Calculated properties

- Sn4IrRh2 in C2/m, Mössbauer hyperfine parameters of 193Ir: r²SCAN quadrupolar splitting for Ir 1.88 mm/s, zz component of the Ir electric-field-gradient tensor in its principal axis system 12.1 ×10²¹ V/m², electric field gradient asymmetry η at the iridium nucleus 0.22